- tetragonal TeO2(100)/orthorhombic GeSe(100): r2SCAN+rVV10 with HSE06 band edges valence band offset ΔE_v (positive if lower in the substrate) -1.41 eV, conduction band offset ΔE_c (positive if lower in the substrate) 1.38 eV
- P-6m2 MoP(10-11) on I41/amd HfSiO4(100): r2SCAN+rVV10 (remark: this method failed a lab check: work of separation) work of separation 1.03 J/m²
- film of Ru on GaP(100): r2SCAN with HSE06 band edges (remark: this method failed a lab check: a barrier's change between two contacts on one III–V crystal; this method failed a lab check: a barrier's change between two nitrides or other such compounds on Si or Ge) barrier height Φ_Bn 1.26 eV, barrier height Φ_Bp 0.973 eV
- P63/mmc WS2(0001) on P63mc AlN(0001)A: r2SCAN+rVV10 work of separation 0.725 J/m², shortest interatomic distance across the interface 2.58 Å, interface dipole 0.269 eV
- In0.875Ga0.125As/In0.125Ga0.875Sb on In0.125Ga0.875Sb(001): HSE06+SOC conduction band offset ΔE_c (positive if lower in the first layer) 0.757 eV, valence band offset ΔE_v (positive if lower in the second layer) -0.469 eV, computed E_g(first layer) 0.127 eV, computed E_g(second layer) 0.416 eV
- hexagonal TaB2(0001) contact on hexagonal WS2(0001): r2SCAN+rVV10 with HSE06 band edges (remark: this method failed a lab check: a barrier's change between two metals on one substrate) barrier height Φ_Bn 0.780 eV, barrier height Φ_Bp 0.724 eV
- hexagonal Ru(0001)/orthorhombic InS(010) junction: r2SCAN+rVV10 (remark: this method failed a lab check: work of separation) work of separation 2.71 J/m²
- tetragonal SrS2(001)/cubic SrSe(100): r2SCAN+rVV10 with HSE06 band edges valence band offset ΔE_v (positive if lower in the substrate) -1.11 eV, conduction band offset ΔE_c (positive if lower in the substrate) -1.68 eV
- fcc Ag(100) contact on palmierite-type Ba3P2O8(0001), fit 2: r2SCAN+rVV10 with HSE06 band edges (remark: this method failed a lab check: a barrier's change between two metals on one substrate) barrier height Φ_Bn 4.53 eV, barrier height Φ_Bp 2.52 eV
- cubic ScS(100)/cubic CoSi2(110) junction: r2SCAN+rVV10 work of separation 1.92 J/m², shortest interatomic distance across the interface 2.55 Å, contact potential difference (CPD) -2.21 eV
- D0a TaNi3(001) contact on tetragonal BiOF(001): r2SCAN+rVV10 with HSE06 band edges (remark: this method failed a lab check: a barrier's change between two metals on one substrate) barrier height Φ_Bn 0.798 eV, barrier height Φ_Bp 3.40 eV
- monoclinic Au3Pd7 (C2/m, monoclinic): r²SCAN adhesion energy per unit area on MgO(001) from r2SCAN DFT 1.13 J/m²
- orthorhombic Zn2PN3 (Cmc21, orthorhombic): HSE06 smallest HSE06 direct gap between the first and second conduction bands near the band edge (up to 5 eV) 1.89 eV
- fcc Al(111)/trigonal SrMg2Sb2(0001) junction, fit 2: r2SCAN+rVV10 (remark: this method failed a lab check: work of separation) work of separation 0.787 J/m²
- Cmcm InI(111) on I-42d AgInS2(110): r2SCAN+rVV10 with HSE06 band edges valence band offset ΔE_v (positive if lower in the substrate) 0.821 eV, conduction band offset ΔE_c (positive if lower in the substrate) 0.784 eV
- monoclinic ZrTe3(001)/rhombohedral AlF3(11-20) junction: r2SCAN+rVV10 (remark: this method failed a lab check: work of separation) work of separation 0.231 J/m²
- orthorhombic GdAlO3(100)/cubic HfO2(110) junction: r2SCAN+rVV10 work of separation 2.32 J/m², shortest interatomic distance across the interface 2.14 Å, interface dipole -0.681 eV
- hexagonal TaGe2 (P6222, hexagonal): r²SCAN total magnetic moment per atom 0.00 Bohr magnetons per atom
- tetragonal SrWO4(001)/monoclinic Lu2WO6(100) junction: r2SCAN+rVV10 work of separation 1.22 J/m², shortest interatomic distance across the interface 2.17 Å, interface dipole 0.124 eV
- fcc Ag(111)/tetragonal ZrO2(100) junction, fit 4: r2SCAN+rVV10 (remark: this method failed a lab check: work of separation) work of separation 0.942 J/m²
- tetragonal NpLiSb2 (P4/nmm, tetragonal): PBEsol non-f band gap (PBEsol, valence from the Hubbard-I limit) 0.0 eV
- film of Rh2Si on BAs(110): r²SCAN interfacial energy γ 1.44 J/m²
- orthorhombic CaH2(001)/zinc-blende ZnTe(110): r2SCAN+rVV10 with HSE06 band edges valence band offset ΔE_v (positive if lower in the substrate) -1.72 eV, conduction band offset ΔE_c (positive if lower in the substrate) 0.371 eV
- hexagonal C(0001)/rhombohedral CaPtF6(01-12) junction: r2SCAN+rVV10 (remark: this method failed a lab check: work of separation) work of separation 0.195 J/m²